Formula  Symmetry  Functional  Density [g/cm³]  Cohesive energy [eV/atom]
Ti<sub>3</sub>SrO<sub>7</sub>  Cmce, #64  r²SCAN  4.40  6.60